{"compound": "monoclinic HfO₂", "system": "V_O–Sc_Hf pair, charge +2, spin 1/2, on the O site with 3 Hf at a mean 2.08 Å, about C1 symmetry, nucleus: O with 1 Sc at 2.17 Å and 2 Hf at 2.19 to 2.31 Å, with the most spin", "method": "r²SCAN on HSE06 geometries", "CQ(¹⁷O) [MHz]": -11.1, "Voronoi atomic spin population ρ [electrons]": 0.669}
{"compound": "alpha-quartz SiO₂", "space_group": "P3₂21", "system": "Liᵢ–Hf_Si pair, charge 0, spin 1/2, about C2 symmetry, nucleus: Si with 4 O at 1.60 to 1.63 Å, 3.17 Å from the atom with the most spin, mean of 2 alike", "method": "DFT-HSE06", "remark": "this charge is never the stable one; the isotropic part lacks core polarization", "²⁹Si HFC Axx (principal value of smallest magnitude) [MHz]": 1.45, "²⁹Si A-tensor principal component of second-largest magnitude [MHz]": 1.84, "largest-magnitude principal value of the ²⁹Si hyperfine tensor [MHz]": 2.36}